Simulation summary

According to r2SCAN+rVV10, Fr2RbBiBr6 (P21/c) has a barycentre of the filled part of the Br 4p band referenced to the valence band edge Ev of -1.05 eV.

At the r2SCAN+rVV10 level, orthorhombic Tl2AgBrCl3 (Amm2, no. 38) shows a barycentre of the filled part of the Br 4p band referenced to the valence band edge Ev of -2.01 eV, a number of 3p electrons per chlorine atom in filled states of 5.4 and a barycentre of the filled part of the Cl 3p band referenced to the valence band edge Ev of -2.55 eV.

At the r2SCAN+rVV10 level, orthorhombic Ba3ThS7 (Imm2, no. 44) shows a barycentre of the filled part of the S 3p band referenced to the valence band edge Ev of -1.84 eV.

At the r2SCAN+rVV10 level, trigonal NaLi2CeBi2 (P-3m1, no. 164) shows a barycentre of the filled part of the Bi 6p band referenced to the valence band edge Ev of -1.83 eV.

At the r2SCAN+rVV10 level, rhombohedral PaHTeSe (R3m, no. 160) shows a barycentre of the filled part of the Te 5s band referenced to the valence band edge Ev of -9.81 eV, a number of 5p electrons per tellurium atom in filled states of 4.0, a barycentre of the filled part of the Te 5p band referenced to the valence band edge Ev of -1.27 eV, a number of 4p electrons per selenium atom in filled states of 4.2 and a barycentre of the filled part of the Se 4p band referenced to the valence band edge Ev of -2.00 eV.

According to r2SCAN+rVV10, Rb2BaNpTe4 (P2/m) has a barycentre of the filled part of the Np 5f band referenced to the valence band edge Ev of -1.10 eV, a number of 5s electrons per tellurium atom in filled states of 1.8, a barycentre of the filled part of the Te 5s band referenced to the valence band edge Ev of -9.71 eV, a number of 5p electrons per tellurium atom in filled states of 4.9 and a barycentre of the filled part of the Te 5p band referenced to the valence band edge Ev of -1.30 eV.

At the r2SCAN level, orthorhombic LaVS3 (Pnma, no. 62) shows a barycentre of the filled part of the S 3p band referenced to the valence band edge Ev of -3.16 eV.

At the r2SCAN+rVV10 level, orthorhombic Bi2S2ICl (Pmm2, no. 25) shows a barycentre of the filled part of the I 5p band referenced to the valence band edge Ev of -1.48 eV, a number of 3p electrons per chlorine atom in filled states of 5.5 and a barycentre of the filled part of the Cl 3p band referenced to the valence band edge Ev of -2.57 eV.